First-principles data

formula	case	method	remark	result
loss of CO from adsorbed RuCl₂(CO)₃, giving RuCl₂(CO)₂* and CO*, on Al-terminated RuAl(100) already carrying 3.7 C₂H₅ per nm²	surface cell area 1.07 nm²	optB88-vdW//rev-vdW-DF2	the same calculation in rev-vdW-DF2 missed its lab check on clean surfaces' barriers; the layer rearranges into a higher form than its reference, and a lower one may exist	Ea from the adsorbed reactant 1.03 eV
the reaction SiH4* → SiH3* + H* on Si-terminated TaSi2(10-12) precovered with 9.2 Cl per nm²	1.53 nm² cell	rev-vdW-DF2	this method missed its lab check on clean surfaces' barriers; the surface itself rearranges; an adsorbed state may be short-lived; the layer has a lower arrangement that the search missed; the layer rearranges into a higher form than its reference, and a lower one may exist; may include a further rebuilding of the surface; the layer is metastable	Ea from the adsorbed reactant 0.96 eV
the reaction Ir(cyclo[CCH2CH2CHCHCH2CH2CH])* → Ir* + cyclo[CCH2CH2CHCHCH2CH2CH]* on Ir(111) precovered with 3.9 N per nm²	1.03 nm² cell	optB88-vdW//rev-vdW-DF2	the same calculation in rev-vdW-DF2 missed its lab check on clean surfaces' barriers; a lower path may have been missed; DFT didn't follow the whole path; the saddle is mainly another motion than the bond's breaking	Ea from the adsorbed reactant 2.89 eV
reaction Al(CH3CH(CH2)CH3)2(Me-amd)* → Al(CH3CH(CH2)CH3)2* + Me-amd* on Al-terminated Ni2Al3(10-11)	Me-amd: N,N'-dimethylacetamidinate	optB88-vdW//rev-vdW-DF2	the same calculation in rev-vdW-DF2 missed its lab check	Ea from the adsorbed reactant 0.44 eV; transition-state energy referenced to the vapour-phase reactant -2.11 eV